Calculated properties

| compound | symmetry | theory | result |
|---|---|---|---|
| C16H12CoN2O4 | Cc | r2SCAN+rVV10 | electron density of states mass 1.3 m_e; effective density of conduction states at 300 K 3.6e+19 per cm³; distance to the next conduction band of its spin 0.28 eV; distance to the conduction bottom of the other spin 0.34 eV; hole mass 6.9 m_e; hole density of states mass 4.7 m_e |
| Bi4Sb2S9 | C2/c | r2SCAN+rVV10 | electron density of states mass 0.59 m_e; effective density of conduction states at 300 K 1.1e+19 per cm³; distance to the next conduction band 0.05 eV; hole mass 1.2 m_e; hole density of states mass 1.8 m_e; effective density of valence states at 300 K 6.1e+19 per cm³ |
| Ga2HfCl6 (gallium hafnium chloride) | P-31m | r2SCAN+rVV10 | electron density of states mass 9.8 m_e; effective density of conduction states at 300 K 7.7e+20 per cm³; distance to the next conduction band 0.00 eV; hole mass 0.74 m_e; hole density of states mass 1.0 m_e; effective density of valence states at 300 K 2.6e+19 per cm³ |
| MnHfO4 (manganese hafnium oxide) | P2/c | r2SCAN+U | electron density of states mass 4.9 m_e; effective density of conduction states at 300 K 2.7e+20 per cm³; distance to the next conduction band of its spin 0.00 eV; hole mass 3.8 m_e; hole density of states mass 5.3 m_e; effective density of valence states at 300 K 3.1e+20 per cm³ |
| Na3Tl3HgBr8 | R-3m | r2SCAN+rVV10 | electron density of states mass 0.81 m_e; effective density of conduction states at 300 K 1.8e+19 per cm³; distance to the next conduction band 1.01 eV; hole mass 0.89 m_e; hole density of states mass 1.3 m_e; effective density of valence states at 300 K 3.7e+19 per cm³ |
| KIn2NpCl6 | R3 | r2SCAN+rVV10 | electron density of states mass 17 m_e; effective density of conduction states at 300 K 1.8e+21 per cm³; distance to the next conduction band of its spin 0.09 eV; distance to the conduction bottom of the other spin 0.52 eV; hole density of states mass 17 m_e; effective density of valence states at 300 K 1.8e+21 per cm³ |
| Fr2LaInBr6 (francium lanthanum indium bromide) | Fm-3m | r2SCAN+rVV10 | electron density of states mass 24 m_e; effective density of conduction states at 300 K 3e+21 per cm³; distance to the next conduction band 0.01 eV; hole mass 0.54 m_e; hole density of states mass 1.3 m_e; effective density of valence states at 300 K 3.6e+19 per cm³ |
| Sc11Nb3O24 | P1 | r2SCAN meta-GGA | electron density of states mass 7.5 m_e; effective density of conduction states at 300 K 5.1e+20 per cm³; distance to the next conduction band 0.01 eV; hole mass 3.7 m_e; hole density of states mass 4.1 m_e; effective density of valence states at 300 K 2.1e+20 per cm³ |